Computed values

Q: What does r²SCAN+U give for Na2AgCuCl5 (Cmc21)?
A: The first-neighbor distance r(Cu–Cl) is 2.24 Å, the first-neighbor distance r(Ag–Cl) is 2.59 Å and the first-neighbor distance r(Na–Cl) is 2.71 Å.